DFT results

compound, symmetry, measured, theory, total EPC strength
ThTe, P-6m2, -, linear response in PBEsol, 0.28
PbTlAu, F-43m, -, linear response in PBEsol, 0.70
HfHg, P4/nmm, -, linear response in PBEsol, 0.81
In2Mg, Cmmm, -, linear response in r2SCAN, 0.62
Cu2Ca3N3, I4/mmm, -, linear response in PBEsol, 0.16
AuTi2C, P63/mmc, -, linear response in PBEsol, 0.56
NaPtH3, Pm-3m, -, linear response in r2SCAN, 0.30
Zr2Ta5In, P4/mmm, -, linear response in PBEsol, 1.01
In3Hg, R-3m, -, linear response in PBEsol, 1.33
La3Th, Pm-3m, -, linear response in PBEsol, 2.23
technetium (Tc), P-3m1, Tc (P63/mmc): electron–phonon coupling constant 0.65, linear response in PBEsol, 1.15
SnCuY, P63mc, -, linear response in PBEsol, 0.08
Sn2KSb2, R-3m, -, linear response in PBEsol, 0.90
rock-salt lutetium monoselenide, Fm-3m, -, linear response in PBEsol, 0.98
Be2CuCo, P4/mmm, -, linear response in PBEsol, 0.18
Li4Si, I4/m, -, linear response in r2SCAN, 0.19